{"compound": "amorphous 3:2:1 indium-gallium-zinc oxide", "system": "Zn atom (bonded to 4 O at 1.88 to 2.22 Å), defect-free, quenched sample 4", "method": "r²SCAN", "remark": "such values missed their lab check; a learned potential made the glass", "⁶⁷Zn quadrupole coupling C_Q (eQV_zz/h) [MHz]": -28.1, "η_Q": 0.66}
{"compound": "amorphous gallium zinc oxide with an atomic Ga:Zn ratio of 1:5", "system": "Zn atom (bonded to 4 O; 2.54 Å from the defect) at interstitial H (charge -1; as a hydroxyl; nearest metals Zn at 2.5 Å, Zn at 2.5 Å, Zn at 3.3 Å, Zn at 3.4 Å and Zn at 3.6 Å)", "method": "HSE06 on r2SCAN geometries", "remark": "such values missed their lab check; a learned potential made the glass; it may ionize in a larger cell; metals trap two of the electrons, and in HSE06 such forms are almost never as stable as charge +1", "⁶⁷Zn quadrupole coupling C_Q (eQV_zz/h) [MHz]": 13.1}